HISS run on AlAu3 [Immm] finished: calculated energy gap = 0.00 eV
r2SCAN meta-GGA run on Al5As2P2Sb [R3m] finished: E_form = -0.56 eV per atom
DFT (PBEsol) run on OSc4Se3 [Cmmm] finished: frequency of the lowest Γ-point optical mode (negative values denote imaginary frequencies) = 77.56 cm-1
r2SCAN+D3(BJ) run on Ge2STe3 [Cm], biaxial ε∥ = -0.8%, (001) plane finished: longest center-to-vertex distance in the Ge coordination polyhedron = 2.254 Å, perpendicular strain ε⊥ along the (001) normal = 0.013 %
r2SCAN+D3(BJ) run on chalcopyrite LiInTe2 [I-42d], +1.6% biaxial strain in the (110) plane finished: average volume per atom = 33.2 Å3/atom
HSE06 hybrid DFT run on C2SeSnV4 [P-6m2] finished: density of electronic states g(E) within roughly 0.2 eV on either side of the Fermi level = 0.477 states/eV per atom
PET-OMAD-S (machine-learned potential) run on AlLu [Pm-3m] (remark: without LO-TO splitting) finished: highest phonon wavenumber at q = 0 (without LO–TO splitting) = 237 cm-1
DFT (PBEsol) run on BaSbZn2 [P4mm] finished: average volume per atom = 27.8 Å3/atom